formula	space group	case	functional	remark	result
HZO	#7	oxygen–zirconium divacancy, O position, neighbour shell 1 Hf + 2 Zr averaging 2.11 Å, spin moment 1 μB at q = +1, 0 μB at q = 0, metastable at q = +1	DD-r²SCAN	such values missed their lab check	vertical emission energy if radiative (electron capture at charge +1) 3.53 eV; vertical photoionization energy (electron release from charge 0) 6.23 eV
zinc-blende SiGe	-	Si monovacancy neighboring H in an interstitial position, ordered alloy, total magnetic moment 1 μB for q = 0 and 2 μB for q = -1	HSE	the spin is unsure; such energies were too low in their lab check	vertical emission energy if radiative (electron capture at charge 0) 0.48 eV; vertical photoionization energy (electron release from charge -1) 0.79 eV; vertical emission energy if radiative (hole capture at charge -1) 0.31 eV; vertical photoionization energy (hole release from charge 0) 0.61 eV
quartz (silicon dioxide)	#154	Si-site Al neighboring Si-site As, M_tot = 1 μ_B at q = +1, M_tot = 0 μ_B at q = 0	HISS	such values missed their lab check	vertical emission energy if radiative (electron capture at charge +1) 6.21 eV; vertical photoionization energy (hole release from charge +1) 2.77 eV
wurtzite aluminum nitride	-	Al-site Sr, M_tot = 2 μ_B at q = +1, M_tot = 1 μ_B at q = 0	HISS	such values missed their lab check	vertical emission energy if radiative (electron capture at charge +1) 4.51 eV; vertical photoionization energy (electron release from charge 0) 6.33 eV; vertical emission energy if radiative (hole capture at charge 0) 0.28 eV; vertical photoionization energy (hole release from charge +1) 2.11 eV